First-principles data

a-HfO₂ (6.7 OH/nm²), reaction HfCl4 → HfCl3* + Cl* at a full inhibitor layer of dichlorodimethylsilane (bound by SiMe2Cl2 + H* → SiC2H6Cl* + HCl; 3.3 per nm²), less one molecule per cell,, 1.19 nm² supercell
functional: rev-vdW-DF2//r²SCAN+rVV10
remark: not checked against measurements; an unconfirmed saddle; one patch of a glass that a learned potential made
transition-state energy referenced to the reactants at infinite separation: 0.34 eV
barrier height measured from the adsorbed state: 1.23 eV
inhibitor-induced shift in transition-state energy (inhibited minus uninhibited surface, each at its best site): 2.11 eV